a (100)-oriented Rh3Cu surface (space group I4/mmm, #139) (3.7 Å thin film) was studied in HSE03 (remark: doubtful: it includes the strain energy of another functional's geometry), where its surface energy γ equals 2.18 J m-2.
Within r2SCAN, ordered Hf0.8Zr0.2Co (space group P4/mmm, #123) is found to have a spin polarization P close to the Fermi level of 68.80 %.
The point defect Sc_Ba in trigonal barium silicide (doped with 25% scandium) was studied in r2SCAN, where its mean density of states in a window of roughly ±0.4 eV centred on E_F equals 0.292 states/eV per atom.
The point defect Hf_Nb (site 3 of 3) in TaNb5Mo6 (space group C2/m, #12) (1-in-10 replacement) was studied in HSE06 (remark: doubtful: it includes the strain energy of another functional's geometry), where its energy of substitution equals 0.63 eV.
Within r2SCAN, the point defect V_Nb× (next to 12 Fe and 4 Nb) in YNb3Fe8 (space group P3m1, #156) (36-atom cell, chemical potentials of the pure elements) is found to have an E_f of 3.20 eV.
A (100)-oriented slab of ScAlGe (ca. 8 Å thick, in the ordered crystal's own setting, outermost Al sites occupied by In) was studied in PBEsol, where its mean density of states in a window of roughly ±0.2 eV centred on E_F equals 0.494 states/eV per atom.
a (11-20)-oriented NbAu2Ag surface (space group R3m, #160) (5.8 Å thin film) was studied in PBEsol, where its surface energy γ equals 1.49 J m-2.
SrCaSnO4 (space group Cmcm, #63) was studied in PBEsol, where its formation enthalpy equals -2.47 eV per atom.